crystal  case  functional  remark  isotropic hyperfine coupling constant A_iso of the 29Si nucleus with the most spin density, charge state +1 [MHz]
a regular Si-Si bond with added 2 H near the interface of SiO2 on relaxed Si0.25Ge0.75(001)  0.7 Å into the Si0.25Ge0.75 from interface 2  hybrid DFT (HSE06)  one site in one model; the passivant doesn't stay bonded at the defect; the defect moves or rebonds away from this site; this method missed its lab check  -327.1